Computed values

PBEsol on HSE06 geometries predicts that Ir_i in 4H-CSi (4H polytype, charge +2, spin 1/2, about Cs symmetry, nucleus: Si with 4 C at 1.77 to 2.05 Å and 1 Ir at 2.20 Å, 2.2 Å from the atom with the most spin, mean of 2 alike) (remark: this charge is never the stable one; sensitive to the k-mesh) has a Voronoi spin population of the atom of 0.040 electrons.

r2SCAN on HSE06 geometries gives the Sc_Hf–Ti_Hf complex in polar orthorhombic HfO2 (No. 29) (charge 0, spin 1/2, about C1 symmetry, nucleus: Hf with 7 O at 2.02 to 2.30 Å, 2.3 Å from the atom with the most spin) (remark: a lower, rearranged state exists; the electron may be partly the host's own) a Voronoi spin population of the atom of -0.010 electrons.

r2SCAN on HSE06 geometries gives the Au_Si–Sn_Si complex in Si (charge +1, spin 1, about C3v symmetry, nucleus: Si with 4 Si at 2.35 to 2.36 Å, 5.94 Å from the atom with the most spin, mean of 6 alike) (remark: the ground state is unsure) a Voronoi spin population of the atom of 0.032 electrons.